Compound & Symmetry & Method & RI at 589 nm (incl. excitons) & expt. \\
\hline
BaFCl & P4/nmm & G0W0+BSE & 1.713 & refractive index 1.64 (tetragonal, at 589 nm) \\